{"formula": "orthorhombic Sc3SeP2", "sg": "Immm, orthorhombic", "xc": "GGA-PBEsol", "remark": "without LO-TO splitting", "top zone-centre optical mode [cm^-1]": 341}
{"formula": "monoclinic Pb3CdSe4", "sg": "C2/m, monoclinic", "xc": "r²SCAN", "remark": "without LO-TO splitting", "top zone-centre optical mode [cm^-1]": 152}
{"formula": "Ga2B4As3N3", "sg": "P3m1", "xc": "MACE-MPA-0 (machine-learned potential)", "remark": "without LO-TO splitting", "top zone-centre optical mode [cm^-1]": 947}
{"formula": "monoclinic Au4AgIn", "sg": "C2/m, monoclinic", "case": "-1.6% uniaxial deformation along [001]", "xc": "GGA-PBEsol", "remark": "without LO-TO splitting", "top zone-centre optical mode [cm^-1]": 164}